First-principles data

Within rev-vdW-DF2 with HSE06 band edges, Er replacing Cd in wurtzite CdSe (using elemental reference phases for the atomic chemical potentials) (remark: the guest's 4f shell is frozen; not checked against measurements) is found to have a formation energy for EF in the middle of the band gap of -2.60 eV and an equilibrium charge state for a mid-gap Fermi level of 1 e.

Interstitial O in Mg3CdTe4 (space group P-43m) (an ordered alloy, with the pure elements as reservoirs) was studied in DFT-HSE06 (remark: a lower state may be missing; not checked against measurements), where its formation energy for EF in the middle of the band gap equals -0.95 eV, its equilibrium charge state for a mid-gap Fermi level equals 0.00 e, its formation energy E_f of the defect with charge +1 for a Fermi level at the top of the valence band equals -1.11 eV, its formation energy E_f of the defect with charge 0 for a Fermi level at the top of the valence band equals -0.95 eV and its formation energy E_f of the defect with charge -2 for a Fermi level at the top of the valence band equals 1.84 eV.

Ag replacing Mg in normal spinel MgAl2O4 (using elemental reference phases for the atomic chemical potentials) was studied in DFT-HSE06 (remark: not checked against measurements), where its formation energy for EF in the middle of the band gap equals 6.66 eV, its equilibrium charge state for a mid-gap Fermi level equals -1 e, its formation energy E_f of the defect with charge +2 for a Fermi level at the top of the valence band equals 5.99 eV, its formation energy E_f of the defect with charge +1 for a Fermi level at the top of the valence band equals 6.40 eV, its formation energy E_f of the defect with charge 0 for a Fermi level at the top of the valence band equals 7.67 eV and its formation energy E_f of the defect with charge -1 for a Fermi level at the top of the valence band equals 10.25 eV.

La on Sb's site in stibnite Sb2S3 (space group Pnma) (on the 4c site with 6 S neighbours at a mean 2.84 Å, with the pure elements as reservoirs) was studied in rev-vdW-DF2 with HSE06 band edges (remark: a lower state may be missing; not checked against measurements), where its formation energy for EF in the middle of the band gap equals -4.76 eV and its equilibrium charge state for a mid-gap Fermi level equals 0.00 e.

Within rev-vdW-DF2 with HSE06 band edges, Sn replacing P in cubic ordered Ga0.25Al0.75P (space group P-43m) (ordered alloy, elemental reference states for all atomic chemical potentials) (remark: not checked against measurements) is found to have a formation energy for EF in the middle of the band gap of 3.01 eV and an equilibrium charge state for a mid-gap Fermi level of -1 e.

Ag replacing In in hexagonal InN (using elemental reference phases for the atomic chemical potentials) was studied in r2SCAN with HSE06 band edges (remark: an unsure finite-size correction; not checked against measurements), where its formation energy for EF in the middle of the band gap equals 4.33 eV and its equilibrium charge state for a mid-gap Fermi level equals 1 e.

Within rev-vdW-DF2 with HSE06 band edges, an Ar interstitial in α-CaF2 (using elemental reference phases for the atomic chemical potentials) (remark: a lower state may be missing; not checked against measurements) is found to have a formation energy for EF in the middle of the band gap of 3.31 eV and an equilibrium charge state for a mid-gap Fermi level of 0.00 e.

Within rev-vdW-DF2 with HSE06 band edges, an Ar interstitial in cubic GaP (using elemental reference phases for the atomic chemical potentials) (remark: a lower state may be missing; not checked against measurements) is found to have a formation energy for EF in the middle of the band gap of 5.45 eV and an equilibrium charge state for a mid-gap Fermi level of 0.00 e.

Gd on B's site in Al7BN8 (space group Cm) (an ordered alloy, with the pure elements as reservoirs) was studied in DFT-HSE06 (remark: the guest's 4f shell is frozen; not checked against measurements), where its formation energy for EF in the middle of the band gap equals -1.78 eV, its equilibrium charge state for a mid-gap Fermi level equals 0.00 e and its formation energy E_f of the defect with charge 0 for a Fermi level at the top of the valence band equals -1.78 eV.

Within r2SCAN with HSE06 band edges, an As interstitial in 4H-SiC (growth conditions chosen to minimise the dopant's formation energy, As chemical potential 0 eV referenced to the element) (remark: a lower state may be missing; the guest may have taken a host atom's site; not checked against measurements) is found to have a formation energy for EF in the middle of the band gap of 9.20 eV.

Within rev-vdW-DF2 with HSE06 band edges, Bi replacing Sc in monoclinic ordered Sc0.125Al0.875N (space group Cm) (ordered alloy, elemental reference states for all atomic chemical potentials) (remark: not checked against measurements) is found to have a formation energy for EF in the middle of the band gap of 7.22 eV and an equilibrium charge state for a mid-gap Fermi level of 1 e.

Bi replacing Mg in orthorhombic ordered Mg0.5Zn0.5O (space group Pmc21) (ordered alloy, elemental reference states for all atomic chemical potentials) was studied in DFT-HSE06 (remark: not checked against measurements), where its formation energy for EF in the middle of the band gap equals 4.28 eV, its equilibrium charge state for a mid-gap Fermi level equals 1 e and its formation energy E_f of the defect with charge +1 for a Fermi level at the top of the valence band equals 2.34 eV.

Within rev-vdW-DF2 with HSE06 band edges, Pt replacing Zn in tetragonal ordered Mg0.5Zn0.5Se (space group P-4m2) (ordered alloy, elemental reference states for all atomic chemical potentials) (remark: not checked against measurements) is found to have a formation energy for EF in the middle of the band gap of 3.02 eV and an equilibrium charge state for a mid-gap Fermi level of 0.00 e.

O on Te's site in zinc-blende CdTe (space group F-43m) (with the pure elements as reservoirs) was studied in DFT-HSE06 (remark: not checked against measurements), where its formation energy for EF in the middle of the band gap equals 0.08 eV, its equilibrium charge state for a mid-gap Fermi level equals 0.00 e and its formation energy E_f of the defect with charge 0 for a Fermi level at the top of the valence band equals 0.08 eV.

Be replacing Al in cubic ordered Ga0.75Al0.25P (space group P-43m) (ordered alloy, elemental reference states for all atomic chemical potentials) was studied in r2SCAN with HSE06 band edges (remark: not checked against measurements), where its formation energy for EF in the middle of the band gap equals 0.72 eV and its equilibrium charge state for a mid-gap Fermi level equals -1 e.

Within DFT-HSE06, Pt replacing Sc in C-type Sc2O3 (24d site, coordinated by 6 O at 2.12 Å on average, elemental reservoirs) (remark: a hybrid suits this metal reservoir poorly; not checked against measurements) is found to have a formation energy for EF in the middle of the band gap of 9.48 eV, an equilibrium charge state for a mid-gap Fermi level of 0.00 e, a formation energy E_f of the defect with charge +3 for a Fermi level at the top of the valence band of 5.95 eV, a formation energy E_f of the defect with charge +2 for a Fermi level at the top of the valence band of 5.95 eV, a formation energy E_f of the defect with charge +1 for a Fermi level at the top of the valence band of 6.76 eV and a formation energy E_f of the defect with charge 0 for a Fermi level at the top of the valence band of 9.48 eV.

Within DFT-HSE06, Cd replacing Hf in zircon-type HfSiO4 (using elemental reference phases for the atomic chemical potentials) (remark: a hybrid suits this metal reservoir poorly; not checked against measurements) is found to have a formation energy for EF in the middle of the band gap of 8.05 eV, an equilibrium charge state for a mid-gap Fermi level of -2 e, a formation energy E_f of the defect with charge 0 for a Fermi level at the top of the valence band of 13.27 eV and a formation energy E_f of the defect with charge -2 for a Fermi level at the top of the valence band of 15.29 eV.

Ca replacing Bi in orthorhombic SrBi2Ta2O9 (space group Cmc21) (using elemental reference phases for the atomic chemical potentials) was studied in rev-vdW-DF2 with HSE06 band edges (remark: not checked against measurements), where its formation energy for EF in the middle of the band gap equals -3.31 eV and its equilibrium charge state for a mid-gap Fermi level equals -1 e.

Na on In's site in InAl3P4 (space group P-43m) (an ordered alloy, with the pure elements as reservoirs) was studied in rev-vdW-DF2 with HSE06 band edges (remark: not checked against measurements), where its formation energy for EF in the middle of the band gap equals 2.12 eV and its equilibrium charge state for a mid-gap Fermi level equals -2 e.

Vanadium replacing In in monoclinic ordered In0.125Al0.875N (space group Cm) (ordered alloy, elemental reference states for all atomic chemical potentials) was studied in rev-vdW-DF2 with HSE06 band edges (remark: not checked against measurements), where its formation energy for EF in the middle of the band gap equals -1.89 eV and its equilibrium charge state for a mid-gap Fermi level equals 1 e.

Mo on Zr's site in PbZrO3 (space group Pbam) (with the pure elements as reservoirs) was studied in r2SCAN with HSE06 band edges (remark: not checked against measurements), where its formation energy for EF in the middle of the band gap equals 4.46 eV and its equilibrium charge state for a mid-gap Fermi level equals 2 e.

A Cu interstitial in cubic ordered Mg0.125Zn0.875Se (space group F-43m) (ordered alloy, elemental reference states for all atomic chemical potentials) was studied in DFT-HSE06 (remark: a lower state may be missing; not checked against measurements), where its formation energy for EF in the middle of the band gap equals 0.89 eV, its equilibrium charge state for a mid-gap Fermi level equals 1 e and its formation energy E_f of the defect with charge +1 for a Fermi level at the top of the valence band equals -0.35 eV.

Within r2SCAN with HSE06 band edges, vanadium replacing Al in luzonite Ga0.75Al0.25As (ordered alloy, elemental reference states for all atomic chemical potentials) (remark: not checked against measurements) is found to have a formation energy for EF in the middle of the band gap of 1.09 eV and an equilibrium charge state for a mid-gap Fermi level of 0.00 e.

A Pd interstitial in cubic ordered In0.25Al0.75As (space group P-43m) (ordered alloy, elemental reference states for all atomic chemical potentials) was studied in rev-vdW-DF2 with HSE06 band edges (remark: a lower state may be missing; not checked against measurements), where its formation energy for EF in the middle of the band gap equals 0.76 eV and its equilibrium charge state for a mid-gap Fermi level equals 0.00 e.

Within rev-vdW-DF2 with HSE06 band edges, Zr replacing Bi in α-Bi2Se3 (using elemental reference phases for the atomic chemical potentials) (remark: not checked against measurements) is found to have a formation energy for EF in the middle of the band gap of -2.80 eV and an equilibrium charge state for a mid-gap Fermi level of 1 e.

Interstitial Pt in rhombohedral Sb2Te3 (space group R-3m) (with the pure elements as reservoirs) was studied in r2SCAN+rVV10 with HSE06 band edges (remark: an unsure finite-size correction; a lower state may be missing; not checked against measurements), where its formation energy for EF in the middle of the band gap equals 0.58 eV and its equilibrium charge state for a mid-gap Fermi level equals 0.00 e.

Bi replacing Ti in tetragonal perovskite PbTiO3 (using elemental reference phases for the atomic chemical potentials) was studied in DFT-HSE06 (remark: a hybrid suits this metal reservoir poorly; not checked against measurements), where its formation energy for EF in the middle of the band gap equals 7.61 eV, its equilibrium charge state for a mid-gap Fermi level equals -1 e, its formation energy E_f of the defect with charge +1 for a Fermi level at the top of the valence band equals 7.28 eV and its formation energy E_f of the defect with charge -1 for a Fermi level at the top of the valence band equals 9.17 eV.

Within rev-vdW-DF2 with HSE06 band edges, Ni replacing Ge in rutile GeO2 (space group P42/mnm) (using elemental reference phases for the atomic chemical potentials) (remark: not checked against measurements) is found to have a formation energy for EF in the middle of the band gap of 3.11 eV and an equilibrium charge state for a mid-gap Fermi level of 0.00 e.

Within DFT-HSE06, a B interstitial in zircon-type ZrSiO4 (using elemental reference phases for the atomic chemical potentials) (remark: a lower state may be missing; not checked against measurements) is found to have a formation energy for EF in the middle of the band gap of 1.16 eV, an equilibrium charge state for a mid-gap Fermi level of 3 e, a formation energy E_f of the defect with charge +3 for a Fermi level at the top of the valence band of -8.52 eV, a formation energy E_f of the defect with charge +1 for a Fermi level at the top of the valence band of 0.42 eV, a formation energy E_f of the defect with charge -1 for a Fermi level at the top of the valence band of 10.61 eV and a formation energy E_f of the defect with charge -3 for a Fermi level at the top of the valence band of 21.75 eV.

Within r2SCAN with HSE06 band edges, La replacing Al in cubic ordered AlSb0.125As0.875 (space group F-43m) (site 16e of an ordered alloy, 4 As neighbours, ⟨d⟩ = 2.48 Å, all Δμ = 0 (elemental references)) (remark: a lower state may be missing; not converged with the cell's size; not checked against measurements) is found to have a formation energy for EF in the middle of the band gap of -0.18 eV and an equilibrium charge state for a mid-gap Fermi level of 0.00 e.

Vanadium (V, which isn't a vacancy) on Y's site in YAG (Y3Al5O12) (space group Ia-3d) (with the pure elements as reservoirs) was studied in rev-vdW-DF2 with HSE06 band edges (remark: not checked against measurements), where its formation energy for EF in the middle of the band gap equals 4.97 eV and its equilibrium charge state for a mid-gap Fermi level equals 0.00 e.

Within DFT-HSE06, interstitial Au in 2H-MoTe2 (space group P63/mmc) (with the pure elements as reservoirs) (remark: a lower state may be missing; not checked against measurements) is found to have a formation energy for EF in the middle of the band gap of 1.64 eV, an equilibrium charge state for a mid-gap Fermi level of 1 e, a formation energy E_f of the defect with charge +1 for a Fermi level at the top of the valence band of 1.03 eV and a formation energy E_f of the defect with charge -1 for a Fermi level at the top of the valence band of 3.07 eV.